Simulation summary

PtMg2Si (P63/mmc) by LDA → near-Fermi-level density of states (DOS, window half-width ≈ 0.2 eV) 0.239 states/eV per atom